According to PBEsol, the point defect Zr$_\text{Ca}$ in tetragonal Rh$_{2}$CaGe$_{2}$ (space group I4/mmm, tetragonal) (site fraction 1/5) has a substitution energy of 0.85 eV.

At the rVV10 level, the point defect Ge$_\text{Sb}$ in rhombohedral Sb$_{2}$STe$_{2}$ (space group R-3m, rhombohedral) (site fraction 1/14) shows a substitution energy of 0.40 eV.

According to SG4, the point defect Li$_\text{Hg}$ (site 3 of 4) in monoclinic Zn$_{3}$Hg$_{4}$Se$_{2}$Te$_{5}$ (space group Cm, monoclinic) (site fraction 1/12) (remark: doubtful: it includes the strain energy of another functional's geometry) has a substitution energy of -1.04 eV.

At the PBEsol level, the point defect Se$_\text{Te}$ in orthorhombic TiCu$_{2}$Rb$_{2}$Te$_{4}$ (space group C222, orthorhombic) (site fraction 1/16) shows a substitution energy of -0.55 eV.